First-principles data

GaLiO<sub>6</sub>Se<sub>2</sub> in I-42d by DFT-r2SCAN (remark: without LO-TO splitting) → highest-frequency Γ mode without LO–TO splitting 853 cm^-1
Sr2Zn2O2TeSe in P3m1 by DFT-r2SCAN → rms displacement of Sr along c at 298 K 0.110 Å, rms vibrational amplitude of strontium in a direction perpendicular to c at 298 K 0.092 Å, rms displacement of Zn along c at 298 K 0.098 Å, rms vibrational amplitude of zinc in a direction perpendicular to c at 298 K 0.113 Å, rms displacement of O along c at 298 K 0.097 Å, rms vibrational amplitude of oxygen in a direction perpendicular to c at 298 K 0.103 Å
double perovskite Ca<sub>2</sub>LuNbO<sub>6</sub>, at 300 K by DFT-r2SCAN → heat-carrier mean free path (median) 29 nm, median group speed of heat-conducting phonon modes 3.2 km s⁻¹, median τ of heat-carrying phonons 6.3 ps
Ba<sub>3</sub>H<sub>9</sub>Li<sub>2</sub>Na in P-3m1, at 300 K by DFT-r2SCAN → upper cut-off frequency enclosing 50% of the integrated spectral thermal conductivity κ(ω) for 100 nm grains 61 cm^-1, upper cut-off frequency enclosing 90% of the integrated spectral thermal conductivity κ(ω) for 100 nm grains 116 cm^-1
AsLaSSr in R3m by r2SCAN and r2SCAN+rVV10 → frequency of the highest polar LO mode 256 cm^-1
Ir<sub>5</sub>Sn<sub>7</sub> in I4mm by DFT-r2SCAN → rms Fermi velocity 0.40 ×10⁶ m/s, electron–phonon coupling-weighted log-average phonon energy ħω_log 11 meV, λ-weighted rms phonon frequency √⟨ω²⟩ 14 meV, electron-phonon coupling constant λ times mean square phonon energy 72 meV², phonon energy at 50% of the integrated e-ph coupling strength λ 11 meV, phonon cutoff energy 28 meV
B2 rhodium aluminide, holes by r2SCAN+SOC (remark: The undoped crystal's own electrons and holes change the coefficient by 10 μV/K or more up to 10²¹ per cm³ at 300 K, up to 10²¹ at 600 K and up to 10²¹ at 900 K, and the second set's often at heavier doping and lower temperature too. Those values, of which some even have their sign reversed, hang on the overlap, and on giving electrons and holes the same relaxation time. HSE06 gives these bands no gap) → Seebeck coefficient at 300 K and a carrier concentration of 1e+18 cm⁻³ -3 μV/K, Seebeck coefficient at 300 K and a carrier concentration of 1e+19 cm⁻³ -3 μV/K, Seebeck coefficient at 300 K and a carrier concentration of 1e+20 cm⁻³ -3 μV/K, Seebeck coefficient at 300 K and a carrier concentration of 1e+21 cm⁻³ -3 μV/K
AlCOSc in R-3m by DFT-r2SCAN → frequency of the most intense IR-active phonon 608 cm^-1, I<sub>IR</sub> of the strongest band 3102 km/mol, IR intensity summed over all modes 6506 km/mol, frequency of the highest polar LO mode 785 cm^-1
La<sub>2</sub>O<sub>6</sub>RhSc in P2<sub>1</sub>/c by DFT-r2SCAN → Froehlich coupling parameter of the electron polaron 2.34, E<sub>b</sub> (electron polaron) 143 meV, average ħω_LO 59 meV
F<sub>7</sub>SnTa in P2<sub>1</sub>/m by r2SCAN+rVV10 → convex hull distance ΔE<sub>hull</sub> 0.0 meV atom⁻¹, crystal binding energy relative to isolated atoms 5.18 eV per atom, theoretical density 6.06 g/cm^3, ΔH<sub>f</sub> (incl. SOC) -3.173 eV per atom
Al<sub>3</sub>Dy in R-3m by DFT-r2SCAN (remark: without LO-TO splitting) → highest-frequency Γ mode without LO–TO splitting 307 cm^-1
AgCo<sub>2</sub>F<sub>8</sub>Mg in Amm2 by r2SCAN+U → first moment of the normalized phonon density of states 258 cm^-1, first-moment Debye temperature 495 K, largest phonon band gap 0 cm^-1, vibrational energy at 0 K 48.0 meV atom⁻¹, constant-volume specific heat capacity at 298 K 0.642 J/(g K)
MgS<sub>4</sub>Sb<sub>2</sub> in C2/m, at 300 K by r2SCAN+rVV10 → frequency at 50% cumulative lattice thermal conductivity 42 cm^-1, frequency at 90% cumulative lattice thermal conductivity 137 cm^-1
AsCa<sub>3</sub>Sb in Pmmn by r2SCAN+rVV10 and r2SCAN → most intense Raman peak 142 cm^-1, percentage of the total Raman spectral area in the strongest line 20, scattering efficiency of the strongest Raman-active phonon 970 ×10⁻⁹ per cm per sr, Raman scattering efficiency integrated over the whole spectrum 4700 ×10⁻⁹ per cm per sr, isotropic average of the electronic dielectric tensor 8.39
strontium metaniobate in P2<sub>1</sub>/c by DFT-r2SCAN → most intense Raman peak 551 cm^-1, percentage of the total Raman spectral area in the strongest line 21, scattering efficiency of the strongest Raman-active phonon 1200 ×10⁻⁹ per cm per sr, Raman scattering efficiency integrated over the whole spectrum 5700 ×10⁻⁹ per cm per sr, isotropic average of the electronic dielectric tensor 4.71
CsDyS<sub>4</sub>Si in P2<sub>1</sub>2<sub>1</sub>2<sub>1</sub> by DFT-HSE06 → electronic part of the relative permittivity (ε<sub>el</sub>) 4.22, index of refraction 2.05, refractive index anisotropy (Δn) 0.192, normal-incidence reflectance below the band gap 0.119, electronic polarizability α<sub>e</sub> 22.7 Å³ per formula unit
Y3MnInS7 (yttrium manganese indium sulfide) in P63, #173, 600 K by DFT-r2SCAN → lattice thermal conductivity κ<sub>L</sub> 0.76 W/m-K, lattice thermal conductivity κ<sub>l</sub> in the absence of isotopic disorder 0.76 W/m-K, lattice thermal conductivity at a crystallite size of 100 nm 0.69 W/m-K, thermal diffusivity of the lattice 0.41 mm²/s, isochoric heat capacity per unit volume 1.87 MJ/(m³ K), anharmonic linewidth/frequency (heat-capacity-weighted, %) 6.9
AgCuIn<sub>2</sub>S<sub>4</sub> in I-4 by DFT-r2SCAN → avg. on-site spring constant k of Ag 47 N/m, avg. on-site spring constant k of Cu 53 N/m, avg. on-site spring constant k of In 151 N/m, avg. on-site spring constant k of S 134 N/m
diamminemagnesium chloride in Imma by r2SCAN+rVV10 → vibrational contribution to the free energy at 50 K 200 meV atom⁻¹, vibrational contribution to the free energy at 100 K 198 meV atom⁻¹, vibrational contribution to the free energy at 200 K 189 meV atom⁻¹, vibrational contribution to the free energy at 298 K 174 meV atom⁻¹, vibrational contribution to the free energy at 600 K 103 meV atom⁻¹, vibrational contribution to the free energy at 1000 K -32 meV atom⁻¹
Ba<sub>2</sub>MnSe<sub>5</sub>Zr in Cmc2<sub>1</sub> by r2SCAN+rVV10 → r.m.s. amplitude of vibration of barium parallel to the a axis at 298 K 0.095 Å, rms vibrational amplitude of Ba in the b direction at 298 K 0.116 Å, rms displacement of Ba along c at 298 K 0.123 Å, r.m.s. amplitude of vibration of manganese parallel to the a axis at 298 K 0.116 Å, rms vibrational amplitude of Mn in the b direction at 298 K 0.132 Å, rms displacement of Mn along c at 298 K 0.123 Å
BaS<sub>2</sub>Sn in P2<sub>1</sub>/c, electrons by HSE06+SOC → maximum PF/τ at 300 K 11 ×10¹⁰ W/(m K² s), maximum PF/τ at 600 K 30 ×10¹⁰ W/(m K² s), maximum PF/τ at 900 K 45 ×10¹⁰ W/(m K² s)
cyclopentadienylzirconium tribromide in P-1, electrons by r2SCAN+SOC (remark: The electrons are so heavy that they may hop rather than move in bands, which the calculation assumes) → Seebeck coefficient at 300 K and a carrier concentration of 1e+18 cm⁻³ -757 μV/K, Seebeck coefficient at 300 K and a carrier concentration of 1e+19 cm⁻³ -559 μV/K, Seebeck coefficient at 300 K and a carrier concentration of 1e+20 cm⁻³ -360 μV/K, Seebeck coefficient at 300 K and a carrier concentration of 1e+21 cm⁻³ -158 μV/K
CaO<sub>6</sub>Sr<sub>2</sub>U in P2<sub>1</sub>/c by DFT-r2SCAN → frequency of the highest polar LO mode 668 cm^-1
kesterite-type copper zinc silicon selenide by DFT-r2SCAN (remark: signs depend on the cell's orientation) → r<sub>41</sub> 2.00 pm/V, r<sub>63</sub> 1.77 pm/V, r<sub>51</sub> 1.41 pm/V, r<sub>13</sub> 1.15 pm/V
AsRhTe in P2<sub>1</sub>3 by DFT-r2SCAN → calculated min. direct gap (incl. SOC) 1.04 eV
Sc3TiO6 in P-1, O 1s core level by DFT-HSE06 → E<sub>B</sub> measured from E<sub>VBM</sub> 529.58 eV
monoclinic zirconium(IV) molybdate in C2/c, holes by HSE06+SOC → Seebeck coefficient at 900 K and a carrier concentration of 1e+18 cm⁻³ 839 μV/K, Seebeck coefficient at 900 K and a carrier concentration of 1e+19 cm⁻³ 640 μV/K, Seebeck coefficient at 900 K and a carrier concentration of 1e+20 cm⁻³ 442 μV/K, Seebeck coefficient at 900 K and a carrier concentration of 1e+21 cm⁻³ 246 μV/K
AlInS<sub>4</sub>Zn in I-4, at 300 K by DFT-r2SCAN → frequency at 50% cumulative lattice thermal conductivity 40 cm^-1, frequency at 90% cumulative lattice thermal conductivity 72 cm^-1
GeIn<sub>2</sub>N<sub>4</sub>Zn in I-42m by HSE06+SOC → ratio of electrical conductivity to relaxation time at 900 K without doping 0.00063 ×10¹⁸ per Ω m s
AgGaO<sub>8</sub>S<sub>2</sub> in C2/m by DFT-r2SCAN → E<sub>form</sub> -1.4 eV per atom
hübnerite (manganese tungsten oxide), at 300 K by r2SCAN+U → heat-carrier mean free path (median) 21 nm, median group speed of heat-conducting phonon modes 2.6 km s⁻¹, median τ of heat-carrying phonons 7.4 ps
AgRh2F12 in P-1 by r2SCAN+rVV10 → avg. on-site spring constant k of Ag 165 N/m, avg. on-site spring constant k of Rh 840 N/m, avg. on-site spring constant k of F 153 N/m